First-principles data

Compound  Case  Method  Remark  Electronic adsorption energy ΔE_ads, exothermic negative [eV]
BCl3 adsorbate on the (101) surface of α-cristobalite SiO2 with a single silanol coverage of 4.9 per nm²  non-dissociative adsorption, θ = 0.61 nm⁻²  CCSD(T)-corrected RPA+rSE//r2SCAN+rVV10  not checked against measurements  -0.63